Simulation summary

Task: estimate the HSE (33% exact exchange) defect energies in mass action result for GaAs with 50% GaSb, doped with 10^18.17 cm⁻³ Zn, grown at 430 °C with anion share 0.6 and 10^−1 bar of hydrogen, annealed at 400 °C (remark: an upper limit).
Answer: log10 of the number of compensating elementary charges per cm³ 12

Q: What does r²SCAN+rVV10 give for hexagonal Li<sub>3</sub>OI (P6<sub>3</sub>/mmc)?
A: The formation enthalpy is -1.66 eV atom⁻¹.

Q: What does r2SCAN give for orthorhombic NdNiSn<sub>2</sub> (Cmcm)?
A: The volume per atom is 22.8 Å3/atom.

Task: estimate the r2SCAN result for trigonal Th<sub>3</sub>RhIr<sub>2</sub>Sn<sub>3</sub> (P3m1) (remark: the magnetic order is undecided).
Answer: net magnetization 0.21 μ_B/atom